First-principles data

r²SCAN on HSE06 geometries gives the Sc-Zn pair (Sc_Ga–Zn_Ga) in GaN (charge 0, spin 1/2, about Cs symmetry, nucleus: Ga with 4 N at 1.91 to 1.95 Å, 3.82 Å from the atom with the most spin, mean of 2 alike) an e²qQ/h for ⁶⁹Ga of -6.76 MHz and a Voronoi spin population of the atom of -0.001 electrons.